DFT results

Compound & Symmetry & Case & Theory & Remark & Result \\
\hline
reaction HfCp(NH)Cl3* → Hf(HCl)CpNCl2* on Hf/N-terminated HfN(100) & - & - & r2SCAN+rVV10//rev-vdW-DF2 & the same calculation in rev-vdW-DF2 missed its lab check; probably too high; no saddle, and the path may rise further & top of the proposed energy profile, referenced to the adsorbed reactant 3.29 eV \\
TiC & Fm-3m, no. 225 & Sn_i center & optB86b-vdW on r2SCAN geometries & not checked against measurements; it pushes an atom of C off its site & heat of solution of Sn from bulk tin 9.25 eV \\
amorphous In-Zn oxide (In:Zn = 1:1) & - & 11 non-hydroxyl O atoms (those within 4 Å of the defect) at interstitial H (charge -1; as a hydroxyl; nearest metals In at 2.6 Å, In at 2.7 Å, In at 3.2 Å, In at 3.2 Å and In at 3.4 Å) & DFT-r2SCAN & not checked against measurements; a learned potential made the glass; it may ionize in a larger cell; metals trap two of the electrons, and in HSE06 such forms are almost never as stable as charge +1; without the cell's charged background, about 0.2 eV higher per unit of positive charge & mean initial-state chemical shift in O 1s binding energy with respect to the same sites in the defect-free host -0.19 eV \\
one Mg adatom at the A step of Pt(111), the step with a square microfacet & - & - & transition-state theory on r2SCAN+rVV10 with PBEsol's prefactor & this method missed its lab check on barriers; the slab's magnetism may be an artefact; only a scale, as the barrier is under 3 kT & intralayer hop rate per path on the terrace, 250 °C 1.7e+11 s⁻¹; intralayer hop rate per path on the terrace, 400 °C 3.3e+11 s⁻¹ \\
amorphous In-Zn oxide (In:Zn = 5:1) & - & In atom (bonded to 6 O; 3.55 Å from the defect) at an O vacancy (charge +2; the missing O was bonded to 3 In; nearest metals In at 2.3 Å, In at 2.5 Å, In at 3.0 Å, In at 3.6 Å and In at 3.7 Å) & DFT-r2SCAN & not checked against measurements; a learned potential made the glass; includes a lasting rearrangement of the glass; without the cell's charged background, about 0.2 eV higher per unit of positive charge; with the core hole its sign may differ & initial-state In 1s core-level shift (CLS) from the mean In binding energy in the defect-free film -0.22 eV; change in the atom's initial-state In 1s binding energy on introducing the defect 0.00 eV \\
ScAl & Pm-3m, no. 221 & free-standing (110) nanofilm (thickness 1.91 nm), conduction along [001] at 300 K, 8 atomic planes thick & DFT-r2SCAN & not checked against measurements & ballistic electrical conductance per unit transverse length 9.74 G₀/nm; ballistic conductance per unit area 0.396 ×10¹⁵ S/m²; bulk-normalized ballistic conductance per area 1.04; conductivity ratio σ/σ_bulk assuming equal, constant relaxation times 0.902 \\
H/Si(110) (H-capped everywhere but the reacting site) & - & band of the Ge-Si stretch of SiH2 bonded to Cl and Ge (one mode per cell) at the reacting site after the step SiH2Cl2(g) → SiH2Cl* + Cl* (at two bonded surface atoms (bare Ge and bare Ge)), A_cell = 1.3 nm² & rev-vdW-DF2 & not checked against measurements; the product may have lower forms; less sure, as it couples to atoms that were held & absolute IR intensity A per cell (E-field perpendicular to the surface) 0.0 km/mol \\
monoclinic HfO2 & P21/c & Si on Hf's site next to Ti on Hf's site, charge +1, spin 1/2, about C1 symmetry, nucleus: O with 1 Si at 1.77 Å and 2 Hf at 2.35 to 2.50 Å, with the most spin & DFT-HSE06 & a lower, rearranged state exists & isotropic hyperfine interaction with the oxygen-17 nucleus -61.4 MHz; ¹⁷O dipolar hyperfine coupling T (A∥ = a_iso + 2T) -78.3 MHz; eQV_zz/h at the ¹⁷O nucleus 7.70 MHz; asymmetry of the EFG tensor 0.65; N↑ − N↓ in the atom's Voronoi cell 0.482 electrons; spin-up minus spin-down s occupation in the atom's PAW sphere 0.011 electrons \\
GaF3(01-12) at its fivefold site & - & reaction Ga(Me2amd)2* + F* + H(Me2amd)(g) → Ga(Me2amd)3* + HF(g) (Me2amd = N,N'-dimethylacetamidinate) at a top Ga atom (originally bonded to 5 F), 2.01 nm² cell & r2SCAN+rVV10 & not checked against measurements; a state may be metastable & reaction energy of the ligand's uptake 1.03 eV \\
Ta2AlC & P63/mmc & Cd migration by the vacancy mechanism, on Al's site, paired with a vacancy of Al & PBEsol on r2SCAN geometries & not checked against measurements & impurity–vacancy binding energy (positive if attractive) -0.03 eV \\
perovskite SrZrO3 with 1 Y_Zr and 1 Ta_Zr substitutions in 8 formula units & - & space group P-1, lowest-energy configuration sampled, fully relaxed at zero pressure & DFT-PBEsol & not checked against measurements & min. optical phonon freq. at Γ (40 atoms/cell, no NAC) 63 cm⁻¹; highest optical phonon frequency at q = 0 (40-atom cell, no non-analytical correction) 788 cm⁻¹ \\
Pca2₁ HfO2 with 6.25% Gd on cation sites, compensated by vacancies on 1.56% of O sites & - & (001) layer under equibiaxial strain of 0%, one Hf30Gd2O63 special quasi-random cell, domain-wall-free polarization reversal through the tetragonal phase & DFT-r2SCAN & the same calculation in r2SCAN+rVV10 missed its lab check; real films switch at far lower fields & forward-switching intrinsic E_c, from the steepest gradient of the energy–polarization path 14.3 MV/cm; intrinsic coercive field for backward switching, from the steepest slope of the energy path 12.0 MV/cm \\